First-principles data

PET-MAD, by classical dynamics predicts that SrAcH5 (I41md) (element: H, temperature: 600, vacancies: 2) has a log10 of H's tracer diffusion coefficient (or its upper limit) at 600 K with 2% of its sites empty, in dynamics under a universal potential of -5.29 cm²/s, a log10 of H's ionic conductivity (or its upper limit) at 600 K with 2% of its sites empty, in dynamics under a universal potential of 0.00 S/cm and an activation energy of H's diffusion with 2% of its sites empty, in dynamics under a universal potential of 0.29 eV.

an optimally tuned hybrid (PBE-based, with a spin-orbit correction) predicts that K2CdGeO4 (I-4) has a calculated excess of the least direct gap over the band gap, by the optimally tuned hybrid of 0.00 eV.